First-principles data

AuPd (space group I4/mmm) by DFT (PBEsol) (remark: doubtful: it includes the strain energy of another functional's geometry) → configurational energy (P4/nmm ordering taken as zero) -14.77 meV atom⁻¹